Calculated properties

DFT-PBE run on CrGeTe2 [P-3m1], (10-10) surface, 7.2-Å-thick slab finished: density of states within about 0.2 eV of the Fermi energy = 0.315 states/eV per atom, near-EF spin polarization = 68.34 %, maximum atom-resolved spin moment = 3.583 μ_B
PBE+D3(BJ) run on TiSnSe4 [C2/m], sheet, 2 layers finished: density of states within about 0.2 eV of the Fermi energy = 0.226 states/eV per atom
DFT-PBE run on PbSr [Cmcm], (010) surface, 18.3-Å-thick slab finished: density of states within about 0.2 eV of the Fermi energy = 0.417 states/eV per atom
DFT-PBE run on Cu4Ni [C2/m], (001) surface, 5.4-Å-thick slab finished: density of states within about 0.2 eV of the Fermi energy = 0.540 states/eV per atom
DFT-PBE run on MoNi6Si6 [P6/mmm], (10-11) surface, 11.0-Å-thick slab finished: density of states within about 0.2 eV of the Fermi energy = 0.629 states/eV per atom
DFT-PBE run on Cu3Ni [Pmmm], (110) surface, 6.2-Å-thick slab (remark: doubtful) finished: density of states within about 0.2 eV of the Fermi energy = 0.495 states/eV per atom
optB88-vdW run on 3R-NbS2, ultrathin sheet, 1L finished: density of states within about 0.2 eV of the Fermi energy = 0.897 states/eV per atom
DFT-PBE run on C40 Si2Ta, (0001) surface, 11.0-Å-thick slab finished: density of states within about 0.2 eV of the Fermi energy = 0.739 states/eV per atom
DFT (LDA) run on AsInPd2 [Pmn21], (100) surface, 7.1-Å-thick slab finished: density of states within about 0.2 eV of the Fermi energy = 0.442 states/eV per atom
DFT-PBEsol run on ordered W0.6Mo0.4 [C2/m], (001) surface, 5.0-Å-thick slab finished: density of states within about 0.2 eV of the Fermi energy = 0.972 states/eV per atom
DFT-PBEsol run on C49 TiSi2 [Cmcm], (001) surface, 3.6 Å film finished: density of states within about 0.2 eV of the Fermi energy = 0.667 states/eV per atom
DFT-PBEsol run on CaNi2Si [P63/mmc] finished: density of states within about 0.2 eV of the Fermi energy = 0.557 states/eV per atom
DFT-PBE run on WTiO4 [Cmmm], (010) surface, 6.9 Å film finished: density of states within about 0.2 eV of the Fermi energy = 0.793 states/eV per atom
DFT (r2SCAN) run on CoSiTi [Pnma], (100) surface, 6.1-Å-thick slab finished: density of states within about 0.2 eV of the Fermi energy = 0.814 states/eV per atom
DFT-PBEsol run on alpha-Ti, (0001) surface, 4.6-Å-thick slab finished: density of states within about 0.2 eV of the Fermi energy = 2.027 states/eV per atom
WC run on NTa, slab model of the (10-10) surface, with a thickness of about 8 Å finished: density of states within about 0.2 eV of the Fermi energy = 0.388 states/eV per atom